Relaxed structures from a DFT study of an ordered alloy with Sc on 1 of 8 In sites in InP (F-43m); neutral In7ScP8 cell of symmetry F-43m, in tension along [111]

They can include metastable forms, forms that only their symmetry keeps from distorting, and reference structures, such as a clean host or a free molecule. Many lattices were held, and may come from another functional.

The crystal with its guest (In7ScP8), relaxed in r2SCAN with the lattice free:
{"group": "R3m", "cell": {"a": 8.359, "c": 20.479}, "sites": [["In", "3a", 0, 0, 0.5], ["In", "9b", 0.0008, 0.5004, 0.9998], ["In", "9b", 0.1671, 0.3342, 0.8335], ["P", "3a", 0, 0, 0.1246], ["P", "3a", 0, 0, 0.6251], ["P", "9b", 0.0009, 0.5005, 0.6251], ["P", "9b", 0.1667, 0.3335, 0.4583], ["Sc", "3a", 0, 0, 0]]}
